Calculated properties

Calculations on As2Cl4 in #2 with r2SCAN+D4 yield an E_f of -0.74 eV per atom.
Calculations on VAlB in Cmcm with r2SCAN meta-GGA yield an E_f of -0.58 eV per atom.
With r2SCAN meta-GGA, we obtain for MnSn3Se4 in #146 an E_f of -0.43 eV per atom.
Calculations on LiTl2MoF6 in Fm-3m with r2SCAN+U yield an E_f of -2.57 eV per atom.
With r2SCAN meta-GGA, we obtain for MoMn3B4 in #44 an E_f of -0.46 eV per atom.
With r2SCAN+D4, we obtain for W2TeSeS2 in #6 an E_f of -0.60 eV per atom.
Calculations on LaTaOs4Ge3 in #107 with r2SCAN meta-GGA yield an E_f of -0.33 eV per atom.
Calculations on BiAlIrO6 in #163 with r2SCAN meta-GGA yield an E_f of -1.60 eV per atom.